Computed values

| Crystal | Symmetry | System | Method | Remark | Result |
|---|---|---|---|---|---|
| hcp cobalt metal | - | Li_Co center | DFT (PBEsol) | - | local moment of the impurity atom 0.0 μB; change in total magnetic moment due to the defect -1.8 μB |
| gas-phase ligand exchange Pt(CH3)3Cp + AlH3 → PtH(CH3)3 + AlH2Cp | - | - | ωB97X-D3(BJ) | - | r(Al–C) for the bond formed in the second product 2.23 Å; MBO(Al–C) for the new bond in the second product 1.88; Hirshfeld charge of the aluminum atom in the second product 0.40 e |
| the gas-phase dissociation ZnH(OiPr)⁻ → Zn(OiPr)⁻ + H | - | - | ωB97M-V//ωB97X-D3(BJ) | not checked against measurements; the ion is at best metastable | dissociation energy at 0 K 1.66 eV |
| amorphous InGaZnO4 (cooled at 3 K/ps) | - | Ga atom (bonded to 5 O at 1.86 to 2.04 Å), defect-free, quenched sample 7 | LAK on r2SCAN geometries | such values missed their lab check; a learned potential made the glass | quadrupole interaction constant C_Q of the ⁷¹Ga nucleus -13.1 MHz |
| MeSO3H adsorbed on hydroxylated monoclinic ZrO2(-111), with 4.5 bridging OH per nm² | - | adsorbed as the whole molecule, 0.75 per square nanometre | RPBE-D3//r2SCAN+rVV10 | not checked against measurements; at best metastable, as a reacted form is lower in r2SCAN+rVV10; a bond of the surface opens | E_ads (negative for stable adsorption) -1.07 eV |
| LaCuAl3 | I4mm | r2SCAN structure | r2SCAN + spin-orbit coupling | - | ballistic conductance per unit area across the (001) plane 0.329 ×10¹⁵ S/m²; ballistic conductance per unit area across the (100) plane 0.398 ×10¹⁵ S/m²; ballistic conductance per unit area across the (110) plane 0.368 ×10¹⁵ S/m²; ballistic conductance per unit area across the (101) plane 0.397 ×10¹⁵ S/m²; ballistic conductance per unit area across the (111) plane 0.371 ×10¹⁵ S/m² |
| fcc Cu(111) with 4.5 O atoms per nm², deposited at random and annealed | - | mean of 2 samples, 89 Å² surface cell | PBEsol + Boltzmann transport | the same calculation in r2SCAN missed its lab check | diffuse scattering fraction 1 - p (0 for specular scattering) 0.758; dρ/d(1/t) per surface in the thick-film limit 8.76 μΩ cm nm |
| gaseous CF3CF=CHF⁺ | - | doublet, cation of: (Z)-1,2,3,3,3-pentafluoropropene | ωB97X-D3(BJ) | - | length of the shortest C-F bond 1.269 Å; length of the longest C–F bond 1.318 Å; R_C–H 1.089 Å; r_min(C–C bond) 1.416 Å; d_max(C–C bond) 1.547 Å |